Q: What does HISS give for B3NPAs (Cm)?
A: The mean density of states in a window of roughly ±0.4 eV centred on EF is 0.026 states/eV per atom.